Calculated properties

MgLa2CoCd in P4/mmm / GGA-PBEsol / DOS within ~0.4 eV of EF 0.836 states/eV per atom
SrAuSnPb in Amm2, 1 + 1 superlattice / GGA-PBEsol / DOS within ~0.4 eV of EF 0.383 states/eV per atom
LaZnGa2Ge in I4mm / GGA-PBEsol / DOS within ~0.4 eV of EF 0.377 states/eV per atom
Ca4Pt4ZnCd in Pmmn, 2 + 2 superlattice / LDA / DOS within ~0.4 eV of EF 0.387 states/eV per atom
rock-salt ZnTe in Fm-3m / SCAN / DOS within ~0.4 eV of EF 0.447 states/eV per atom
Nb4Cr2IrRh in P4/mmm, 2 + 2 superlattice / GGA-PBEsol / DOS within ~0.4 eV of EF 0.784 states/eV per atom
SrCaAu2Zn2 in Pmc21, 1 + 1 superlattice / HSE06 / DOS within ~0.4 eV of EF 0.467 states/eV per atom
LaScAl4 in F-43m, 1 + 1 superlattice / r²SCAN / DOS within ~0.4 eV of EF 0.567 states/eV per atom / Hill shear modulus 44.96 GPa / E_VRH 113.2 GPa / Hill-averaged Poisson ratio 0.259 / longitudinal acoustic velocity (polycrystalline average) 5.902 km s⁻¹ / transverse elastic wave velocity in the polycrystal 3.366 km s⁻¹
YSiGe in I-4m2, 1 + 1 superlattice / r²SCAN / DOS within ~0.4 eV of EF 0.342 states/eV per atom
Hf2TeSe in Pmc21 / r²SCAN / DOS within ~0.4 eV of EF 0.324 states/eV per atom
Zn2CrWN4 in P3m1, 2 + 2 superlattice / SOGGA / DOS within ~0.4 eV of EF 0.136 states/eV per atom
Ru2NiAl in Fm-3m / GGA-PBEsol / DOS within ~0.4 eV of EF 1.061 states/eV per atom
Ni2Pd2Au in Pmmm, 1 + 1 superlattice / r²SCAN / DOS within ~0.4 eV of EF 0.969 states/eV per atom / spin polarization ratio near the Fermi energy -66.49 % / largest on-site spin moment 0.943 Bohr magnetons
CrFePt6 in P4/mmm, 1 + 1 superlattice / MS-B86bl / DOS within ~0.4 eV of EF 0.945 states/eV per atom / spin polarization ratio near the Fermi energy 21.66 % / largest on-site spin moment 3.460 Bohr magnetons
Pt6SnPb in R-3m, 2 + 2 superlattice / r²SCAN / DOS within ~0.4 eV of EF 0.323 states/eV per atom
gold in P6/mmm / GGA-PBEsol / DOS within ~0.4 eV of EF 0.271 states/eV per atom
ZrSnSSe3 in Cm / r²SCAN / DOS within ~0.4 eV of EF 0.189 states/eV per atom
Sc4As2BiSb in R-3m, 1 + 1 superlattice / r²SCAN / DOS within ~0.4 eV of EF 0.198 states/eV per atom
Zr2MoWSe8 in Pm, 1 + 1 superlattice / r2SCAN+D3(BJ) / DOS within ~0.4 eV of EF 0.496 states/eV per atom
TaWRu4In2 in R-3m, 1 + 1 superlattice / HSE12s / DOS within ~0.4 eV of EF 0.738 states/eV per atom
CaLaCu2Si4 in Amm2 / WC / DOS within ~0.4 eV of EF 0.318 states/eV per atom
BaSrAu2Si2 in P-6m2, 3 + 3 superlattice / MS-PBEl / DOS within ~0.4 eV of EF 0.552 states/eV per atom
TiNbC in P3m1, 1 + 1 superlattice / PBEsol+D3(BJ)-ATM / DOS within ~0.4 eV of EF 0.756 states/eV per atom
ZrScAl in P3m1, 4 + 4 superlattice / LDA / DOS within ~0.4 eV of EF 1.060 states/eV per atom
TiNi5 in Cmmm / r²SCAN / DOS within ~0.4 eV of EF 1.053 states/eV per atom
NaPoSeS in P2/c, 2 + 2 superlattice / GGA-PBEsol (remark: doubtful) / DOS within ~0.4 eV of EF 0.236 states/eV per atom
B2 PdAl in Pm-3m / rev-vdW-DF2 / DOS within ~0.4 eV of EF 0.324 states/eV per atom / Hill shear modulus 50.22 GPa / E_VRH 136.1 GPa / elastic stiffness constant C11 190.0 GPa / elastic stiffness constant C12 140.1 GPa / elastic stiffness constant C44 79.96 GPa
KRuO3 in Pm-3m / LAK / DOS within ~0.4 eV of EF 0.737 states/eV per atom
1T-VSeS, 1 + 1 superlattice / rev-vdW-DF2 / DOS within ~0.4 eV of EF 0.674 states/eV per atom
Nb4MoCo3 in P4/mmm / r²SCAN / DOS within ~0.4 eV of EF 1.084 states/eV per atom
NbRu2Al in P4/mmm / WC / DOS within ~0.4 eV of EF 0.230 states/eV per atom
YCoFeGe2 in I-4m2 / WC / DOS within ~0.4 eV of EF 0.672 states/eV per atom